First-principles data

According to r2SCAN (on a learned potential's structures, which DFT didn't relax again where its forces were small, with any size correction from that potential's own relaxations), monoclinic BLi3N2 (ion: Li, by: vacancy, directions: 3) has an activation barrier for lithium vacancy migration in three dimensions of 0.55 eV. According to r2SCAN (on a learned potential's structures, which DFT didn't relax again where its forces were small, with any size correction from that potential's own relaxations), Li5O2F (Imm2) (ion: Li, by: vacancy, directions: 3) has an activation barrier for lithium vacancy migration in three dimensions of 0.31 eV.